ordered W1.5Mo1.5Al (10-10) surface (R32), film thickness 8.1 Å by r2SCAN meta-GGA -> density of states within about 0.2 eV of the Fermi level 0.779 states/eV per atom